Calculated properties

[r2SCAN+rVV10] amorphous SiO2 surface with 1.4 free OH/nm², etch step (*O)3Si(OH) + HF(g) + HF(g) → (*O)3SiF + HF(g) + H2O(g) (HF replacing OH, with a second HF as the proton's relay), reacting Si initially has O nearest neighbors at 1.62, 1.63, 1.65 and 1.66 Å and loses its bond to the one at 1.62 Å, 1.45 nm² cell (remark: one patch of a glass that a learned potential made; one site of one small amorphous model; the surface is metastable, as it has a lower form): new Si-F bond length in the product = 1.58 Å
[r2SCAN+rVV10] (100) face of silicon in the 2×1 reconstruction, with each dimer passivated by one NH2 and one H and NH2 confined to one side of the row, etch step (*Si)2(*SiH)Si(NH2) + HF(g) + HF(g) → (*Si)2(*SiH)SiF + HF(g) + NH3(g) (HF replacing NH2, with a second HF as the proton's relay), lateral cell size: 1.18 nm²: new Si-F bond length in the product = 1.63 Å
[r2SCAN+rVV10] amorphous Si3N4 slab bearing 4.3 NH2 and 4.3 NH per square nanometer of surface, etch step (*N)3Si(NH2) + HF(g) + HF(g) → (*N)3SiF + HF(g) + NH3(g) (HF replacing NH2, with a second HF as the proton's relay), reacting Si initially has N nearest neighbors at 1.72, 1.75, 1.77 and 1.77 Å and loses its bond to the one at 1.72 Å, 1.16 nm² cell (remark: its edge-sharing tetrahedra may be unusually reactive; one patch of a glass that a learned potential made; one site of one small amorphous model; the surface is metastable, as it has a lower form): new Si-F bond length in the product = 1.61 Å